| crystal | system | theory | remark | quadrupole coupling C_Q of ¹⁷O [MHz] |
|---|---|---|---|---|
| non-crystalline Ga-Zn oxide of metal composition Ga:Zn = 5:1 | O atom (bonded to 3 Ga and 1 Zn at 1.87 to 2.23 Å), pristine structure from quench run 7 | LAK on r²SCAN geometries | such values missed their lab check; a learned potential made the glass | 3.16 |